Calculated properties

With r2SCAN meta-GGA, we obtain for Zn<sub>2</sub>Ba<sub>2</sub>AsPO [No. 8] an electron density of states mass of 0.43 m_e, an effective density of conduction states at 300 K of 7.2e+18 per cm³, a distance to the next conduction band of 1.09 eV, a hole mass of 0.63 m_e, a hole density of states mass of 1.5 m_e and an effective density of valence states at 300 K of 4.8e+19 per cm³.

Calculations on PdAs<sub>2</sub>F<sub>12</sub> [No. 2] with r²SCAN+rVV10 yield an electron density of states mass of 12 m_e, an effective density of conduction states at 300 K of 1e+21 per cm³, a distance to the next conduction band of 2.90 eV, a hole mass of 35 m_e, a hole density of states mass of 25 m_e and an effective density of valence states at 300 K of 3.1e+21 per cm³.

With r2SCAN meta-GGA, we obtain for cupric phosphate [No. 164] an electron density of states mass of 10 m_e, an effective density of conduction states at 300 K of 8.2e+20 per cm³, a distance to the next conduction band of its spin of 0.07 eV, a distance to the conduction bottom of the other spin of 2.80 eV, a hole mass of 2.8 m_e and a hole density of states mass of 2.0 m_e.

Calculations on C<sub>6</sub>H<sub>3</sub>ClN<sub>2</sub>O<sub>5</sub> [No. 4] with r²SCAN+rVV10 yield an electron density of states mass of 7.1 m_e, an effective density of conduction states at 300 K of 4.7e+20 per cm³, a distance to the next conduction band of 0.00 eV, a hole mass of 2.0 m_e, a hole density of states mass of 3.7 m_e and an effective density of valence states at 300 K of 1.8e+20 per cm³.